Computed values

When the reaction RuO3(OH)* + H2 → (RuO3(OH)·H2)* (with its H-H bond parted) on AlN(0001), with NH2 on three in four of the top Al atoms and NH3 on the rest, carrying the product of N-H* + RuO4 → N-RuO3(OH)* (1.00 nm² of surface per supercell) is calculated with optB88-vdW//r2SCAN+rVV10 (remark: not checked against measurements; a higher saddle may lie on the way; the polar slab has an unscreened field; the reference surface relaxed to a lower form; the surface rearranged as it relaxed), the transition-state energy relative to the separated reactants is 0.53 eV and the largest local barrier along the path, from an on-path minimum is 0.55 eV.